CdTe, complex of Na incorporated on the Cd sublattice and In incorporated on the Cd sublattice, net charge 0 e; r2SCAN; Q_Te (Bader, single atom at r = 1.7 Å from the defect centre): -0.70 e; average partial charge from Bader analysis of 2 tellurium atoms 3.6 Å away from the defect center: -0.61 e; average partial charge from Bader analysis of 2 tellurium atoms 3.8 Å away from the defect center: -0.72 e; average partial charge from Bader analysis of 2 cadmium atoms 4.0 Å away from the defect center: 0.61 e; average partial charge from Bader analysis of 2 cadmium atoms 4.1 Å away from the defect center: 0.60 e; Q_Te (Bader, single atom at r = 4.9 Å from the defect centre): -0.60 e